According to LDA, a Cd dopant on an Al site (CdAl) in CuAlSTe (I212121, #24) (site fraction 1/8) (remark: doubtful: it includes the strain energy of another functional's geometry) has an energy of substitution of 1.03 eV.
At the r²SCAN+SOC level, a neutral C-on-Ge antisite in GeSi3C (R-3m) (40-atom cell) shows an electronic DOS in a window of about ±0.4 eV centered on the Fermi energy of 0.088 states/eV per atom.
According to PBEsol+DMFT, Ru2AgNi3 (Pm, #6) has a largest persistent d-electron local moment in the paramagnet of 0.419 μB, a max. instantaneous d moment of 1.604 μB and a mass enhancement m*/m of 1.605.
According to SCAN, an As dopant on a Ge site (AsGe) (next to 1 Si and 3 Sn) in SnGe4Si (P3m1, #156) (site fraction 1/16) (remark: doubtful: it includes the strain energy of another functional's geometry) has an energy of substitution of 0.08 eV.